[r2SCAN] InGaZnO₄ (amorphous, low density, 4.75 g/cm³), Zn atom (bonded to 3 O; 3.79 Å from the defect) at an O vacancy holding one H (charge -1; as H on metal; the missing O was bonded to 1 In, 1 Ga and 1 Zn; nearest metals In at 1.7 Å, Zn at 1.8 Å, Ga at 2.3 Å, In at 3.7 Å and In at 4.2 Å) (remark: such values missed their lab check; a learned potential made the glass; metals trap two of the electrons, and in HSE06 such forms are almost never as stable as charge +1): nuclear quadrupole coupling constant C_Q of ⁶⁷Zn = -51.2 MHz, quadrupolar asymmetry parameter ηQ = 0.61